| compound | symmetry | system | theory | remark | result |
|---|---|---|---|---|---|
| the gas-phase dissociative ionization e⁻ + n-C3F7I → C2F5 + CF2I⁺ + 2 e⁻ | - | parent molecule: heptafluoro-1-iodopropane | PBE0-D3(BJ)//ωB97X-D3(BJ) | - | 0 K thermochemical limit for the reaction 11.57 eV |
| amorphous Ta$_2$O$_5$ with 4.7×10¹⁴ OH/cm² | - | reaction O-H* + MoO2Cl2 → O-MoO2Cl* + HCl at a full inhibitor layer of butylphosphonic acid (bound by BuPO3H2 + OH* → PC4H10O3* + H2O; 4.7 per nm²), less one molecule per cell,, 1.27 nm² cell, gas at 10 Pa | transition-state theory on ωB97M-V//r²SCAN+rVV10 | not checked against measurements; one patch of a glass that a learned potential made; the reference layer relaxed to a lower form; the slab has a lower form; with estimated vibrations | log10 of net reaction events per site per second at 250 °C, disregarding competing reactions -8.0; log10 of net reaction events per site per second at 400 °C, disregarding competing reactions -6.4; log10 of net reaction events per site per second at 550 °C, disregarding competing reactions -5.3 |
| gaseous MoO2MeCl | - | name: chloro(methyl)dioxomolybdenum | r²SCAN-D4//ωB97X-D3(BJ) | not checked against measurements | vertical ionisation energy (VIE) 11.06 eV; adiabatic ionization energy (AIE) including structural rearrangement of the cation 9.44 eV; vertical electron affinity (VEA) 1.28 eV; EA (adiabatic) 1.97 eV; VDE of the anion 2.35 eV |
| bare Cu(111) surface | - | reaction [C4H9S]* + HfCl4 → Cl* + [C4H9S]HfCl3 at a full inhibitor layer of butanethiol (bound by BuSH → C4H9S* + ½ H2; 6.1 per nm²), less one molecule per cell,, 1.48 nm² cell, gas at 10 Pa | transition-state theory on r²SCAN+rVV10 | not checked against measurements; from a constrained structure, not a true saddle; the products lie above the transition state; the top may be a constrained point on the way into the layer; with estimated vibrations | Arrhenius activation energy of the reaction from the adsorbed state at 250 °C 0.91 eV; log10 of the frequency factor for reaction of the adsorbed molecule in s⁻¹ at 250 °C 12.1; log10[k(250 °C)/s⁻¹] for the adsorbed precursor state reacting 3.3; lg of the reactive collision probability at the surface at 250 °C -9.3 |
| rearranged form of amorphous SiO2 with OH | - | recoil ejection of H from the surface, kick along the outward normal to the H atom, which has 1 H-O bond to the surface and is outermost, 1.45 nm² cell at 0 K | r²SCAN molecular dynamics | not checked against measurements; a learned potential made the glass | estimated residual outward kinetic energy of H after escape, for a recoil energy of 7.065 eV 0.13 eV; estimated residual outward kinetic energy of H after escape, for a recoil energy of 7.976 eV 1.39 eV |
| isolated Ag atom on suspended single-layer h-BN containing a V_B, strained 4% biaxially in tension | - | - | HSE06+rVV10 on r²SCAN+rVV10 geometries | not checked against measurements; leaving the opening costs more | through-plane migration barrier across the sheet from the landing site 1.17 eV |
| GeH$_4$ + Zn(C$_2$H$_5$)$_2$ → GeH$_3$CH$_2$CH$_3$ + ZnH(C$_2$H$_5$) (gas-phase ligand exchange) | - | - | ωB97M-V//ωB97X-D3(BJ) | not checked against measurements | reaction enthalpy ΔH$_r$ (298 K) -12.5 kJ mol⁻¹; Gibbs free energy change for the reaction at 100 °C and 1 bar -18.8 kJ mol⁻¹; Gibbs free energy change for the reaction at 200 °C and 1 bar -21.4 kJ mol⁻¹; Gibbs free energy change for the reaction at 300 °C and 1 bar -24.1 kJ mol⁻¹; Gibbs free energy change for the reaction at 400 °C and 1 bar -27.0 kJ mol⁻¹ |
| regular Ge-O bond near the interface of GeO2 on Ge(001) | - | 1.4 Å into the amorphous GeO2 from interface 1, total charge 0, reaction: Ge-O + HF → Ge-F + H-O | HISS | one path at one site in one model; may include a change elsewhere in the stack; the reactants have a lower arrangement; not checked against measurements | activation energy of the forward reaction 0.60 eV; reaction energy -0.12 eV |
| bare W(110) surface | - | phenylphosphonic acid adsorbed, 1.13 nm² cell, gas at 10 Pa | transition-state theory on r²SCAN+rVV10 | - | log10 of the equilibrium fractional coverage by the intact molecule at 250 °C, ignoring reactions 0.0 |
| nitrogen incorporated in place of oxygen in the amorphous InGaZnO$_4$ network | - | at an O site originally bonded to In at 2.05 Å, In at 2.06 Å, In at 2.12 Å, Fermi level at the conduction band minimum, against ½N2 and ½O2 | DD-PBE0 | a learned potential made the glass; not checked against measurements, and a related check on crystals missed; one site in one model | formation energy in charge state -1 3.66 eV |
| the gas-phase dissociation HfH2Cl2 → HfHCl2 + H | - | - | B2GP-PLYP-D3(BJ)//ωB97X-D3(BJ) | not checked against measurements | bond dissociation energy at 0 K 3.23 eV |
| a-In-Ga-O (cation ratio In:Ga = 3:1) | - | O atom (neighbours Ga at 1.78 Å (which has 4 O), In at 2.15 Å (6 O), In at 2.15 Å (5 O); 3.81 Å from the defect) at interstitial H (charge -1; as H on metal; nearest metals In at 1.8 Å, In at 1.9 Å, Ga at 3.1 Å, In at 3.2 Å and In at 3.4 Å) | LAK ΔSCF on r²SCAN geometries | not checked against measurements; a learned potential made the glass; usually not the lowest form at this charge; includes a lasting rearrangement of the glass; without the cell's charged background, about 0.2 eV higher per unit of positive charge | O 1s core-level shift (CLS) from the mean O binding energy in the pristine film -0.07 eV |
| SiC | F$\bar{4}$3m, no. 216 | struck C lattice atom, bonded to 4 Si, 184-atom cell at 0 K, kicked along [0.32 -0.48 1], 26° from pointing at a bonded neighbour, on a line that passes 0.8 Å from the Si atom 1.7 Å ahead, one trajectory after a recoil of 39.1 eV | r²SCAN molecular dynamics | - | instantaneous KE of the primary recoil (t = 24.53 fs) 8.08 eV; instantaneous KE of the primary recoil (t = 36.09 fs) 4.32 eV; instantaneous KE of the primary recoil (t = 53.63 fs) 1.09 eV; instantaneous KE of the primary recoil (t = 81.19 fs) 1.04 eV; instantaneous KE of the primary recoil (t = 121.27 fs) 1.29 eV; instantaneous KE of the primary recoil (t = 182.28 fs) 0.18 eV |
| dissociative ionization of gaseous SiF$_3$(OCH$_2$CF$_3$) by electron impact to give SiF$_3$, rearranged OCH$_2$CF$_3$⁺ and 2 outgoing electrons | - | - | ωB97M-V//ωB97X-D3(BJ) | not checked against measurements | 0 K thermochemical limit for the reaction 13.19 eV |
| gaseous TiF(OH)⁺ | - | doublet, cation of: fluoro(hydroxo)titanium | ωB97X-D3(BJ) | - | Ti–F separation 1.740 Å; Ti–O separation 1.738 Å; F–Ti–O interatomic angle 139 degrees |
| otherwise H-terminated Si(001)-(2×1) | - | reaction SiH4(g) → SiH3* + H* (dissociative adsorption) at the two atoms of one dimer (bare Ge and bare Ge), 2.36 nm² cell | rev-vdW-DF2//r²SCAN+rVV10 | r2SCAN+rVV10 missed its lab check on barriers | ΔE‡ (from the adsorbed state) 0.61 eV; energy of the transition state above the separated reactants 0.33 eV; reverse barrier height E$_b$,rev 1.84 eV; max(E$_j$ − E$_i$) over all states i and later states j of the reaction path 0.61 eV |